Computed values

Q: What does DFT-PBE give for ZrGeO₄ (Cmmm) (fixed TiGeO₄ cell)?
A: The average distance from each atom to its closest neighbor is 1.890 Å and the average distance from the Zr site to its 6 nearest neighbors is 2.028 Å.

Q: What does DFT-PBE give for Sr₂BiTaO₆ (Pmm2) (fixed Ba₂BiTaO₆ cell)?
A: The average distance from each atom to its closest neighbor is 2.109 Å and the average distance from the Sr site to its 8 nearest neighbors is 2.848 Å.

Task: estimate the DFT-PBE result for Pt₂Ge (Pnma) (fixed Co₂Ge cell).
Answer: average distance from each atom to its closest neighbor 2.356 Å and average distance from the Pt site to its 13 nearest neighbors 2.601 Å

Q: What does DFT-PBEsol give for a two-dimensional structure of HfSeTe?
A: The average distance from each atom to its closest neighbor is 2.713 Å, the thickness d from the bottommost to the topmost atom is 3.619 Å, the unit-cell edge length a is 3.798 Å, the lattice parameter b is 6.582 Å and the average distance from the Hf site to its 8 nearest neighbors is 2.994 Å.

Q: What does DFT-PBE give for InP ((001) in-plane biaxial strain of -4.5%, no out-of-plane cell relaxation)?
A: The average distance from each atom to its closest neighbor is 2.502 Å, the distance from phosphorus to the closest atom in its first coordination shell is 2.502 Å and the largest P–ligand distance in the first coordination shell is 2.502 Å.

Task: estimate the DFT-r2SCAN result for ordered Si₀.₅Ge₂.₅N₄ (Pm) ((001) in-plane biaxial strain of +1.6%, no out-of-plane cell relaxation).
Answer: average distance from each atom to its closest neighbor 1.823 Å, distance from silicon to the closest atom in its first coordination shell 1.746 Å and largest Si–ligand distance in the first coordination shell 1.804 Å

Q: What does rVV10 give for ScBN₂ (P6̄m2) (fixed AlBN₂ cell)?
A: The average distance from each atom to its closest neighbor is 1.667 Å and the average distance from the Sc site to its 3 nearest neighbors is 1.667 Å.

Task: estimate the DFT-PBEsol result for Ba2InSbO6 (R-3) (on the lattice of Ba2BiSbO6).
Answer: average distance from each atom to its closest neighbor 2.236 Å and average distance from the In site to its 6 nearest neighbors 2.242 Å